Calculated properties

| formula | method | remark | Ti–H distance in the transition state, breaking bond [Å] | r‡(H–H), forming bond [Å] | abs(ν_imag) at the TS, rigid slab [cm⁻¹] | q_ads(TS), net Bader charge [e] | ZPE(TS) − ZPE(reactant state) [eV] |
|---|---|---|---|---|---|---|---|
| the reaction TiHI3* + H* → TiI3* + H2* on Al-terminated γ-TiAl(110) | rev-vdW-DF2 | the saddle is only one stage's, and another may be higher; a lower path, on which other bonds change too, may exist; DFT didn't follow the whole path | 1.80 | 1.20 | 808 | -1.43 | -0.06 |